DFT results

Task: estimate the RPBE result for S at the coincidence interface of Mo(110) with Ti(0001) (one solute atom per 1.05 nm², matched at 15:14 surface cells, rotated by 0.4°, Ti strained by 1.4% and -0.6%) (remark: not checked against measurements; an idealized interface, with no sites tried inside the Ti; the partner has distorted; a lower, rearranged form isn't counted).
Answer: segregation energy at the most stable site, relative to a substitutional site in bulk Mo (negative = favorable segregation) -3.25 eV

Q: What does DFT (r2SCAN) give for bromine at the Σ9 (114)[1-10] symmetric tilt grain boundary in bcc molybdenum (Γ = 1/0.84 atoms/nm²) (remark: this method missed its lab check)?
A: The segregation energy at the most stable site, relative to a substitutional site in bulk Mo (negative = favorable segregation) is -1.84 eV.

Task: estimate the DFT (r2SCAN) result for Cl at the Mo(110)/β-Si3N4(0001) coincidence interface (substituting for Mo on the interface plane, one solute atom per 1.05 nm², matched at 15:2 surface cells, rotated by 19.5°, Si3N4 strained by 3.6% and 1.5%) (remark: not checked against measurements; an idealized interface, with no sites tried inside the Si3N4; a lower structure may exist; a lower, rearranged form isn't counted; the solute relaxes over 1 Å off that site).
Answer: solute binding energy relative to a substitutional site in bulk Mo, negative if bound -2.93 eV